Calculated properties

Within DFT-r2SCAN, an O atom (bonded to 3 Zn; 1.65 Å from the defect) at interstitial H (charge +1; as a hydroxyl; nearest metals Zn at 2.4 Å, Ga at 2.5 Å, Zn at 2.6 Å, Zn at 2.8 Å and Zn at 2.9 Å) in non-crystalline In–Ga–Zn oxide with [In]:[Ga]:[Zn] = 1:3:6 (remark: such values missed their lab check; a learned potential made the glass) is found to have a ¹⁷O quadrupole coupling constant (C_Q) of 2.65 MHz and an EFG asymmetry parameter η of 0.49.
An O atom (bonded to 1 In, 1 Ga and 1 Zn at 1.83 to 2.13 Å) in amorphous In-Ga-Zn oxide (In:Ga:Zn = 3:1:2) (defect-free, quenched sample 3) was studied in HSE06 on r2SCAN geometries (remark: such values missed their lab check; a learned potential made the glass), where its ¹⁷O quadrupole coupling constant (C_Q) equals -5.46 MHz.
An O atom (bonded to 4 Ga; 3.40 Å from the defect) at interstitial H (charge +1; as a hydroxyl; nearest metals Ga at 2.3 Å, Ga at 2.6 Å, Ga at 2.7 Å, Ga at 2.8 Å and Ga at 2.9 Å) in amorphous Ga2O3 (a-Ga2O3) was studied in LAK on r2SCAN geometries (remark: such values missed their lab check; a learned potential made the glass; includes a lasting rearrangement of the glass), where its ¹⁷O quadrupole coupling constant (C_Q) equals 2.01 MHz.
Within HSE06 on r2SCAN geometries, an O atom (bonded to 1 In and 2 Ga; 3.10 Å from the defect) at an O vacancy holding one H (charge +1; as H on metal; the missing O was bonded to 3 In and 1 Zn; nearest metals Zn at 2.0 Å, In at 2.0 Å, In at 2.7 Å, In at 3.1 Å and Ga at 3.3 Å) in amorphous phase of InGaZnO4 (3 K/ps quench) (remark: such values missed their lab check; a learned potential made the glass) is found to have a ¹⁷O quadrupole coupling constant (C_Q) of 4.42 MHz.